Calculated properties

DFT-LDA gives IrNi4 (I4/mmm) a formation energy of 0.06 eV per atom.

r2SCAN+SOC gives Mn7CuN2 (P4/mmm) a magnetic moment of 2.48 μB/atom.

GGA-PBEsol gives SrLu2HfO6 (R-3) ((0001) biaxial strain, ε = -2%) a directionally averaged hole effective mass (harmonic mean) of 2.989 m_0, a strain energy of 12.18 meV atom⁻¹ and an average in-plane stress (tensile positive) of -6.501 GPa.

TPSS predicts that Y2O3 (R-3c) (remark: doubtful: it includes the strain energy of another functional's geometry) has a total-energy difference E − E_Ia-3 of 47.19 meV atom⁻¹.